DFT results

## ZrRu2Si2 in I4/mmm
DFT (r2SCAN) results
formation energy per atom: -0.84 eV/atom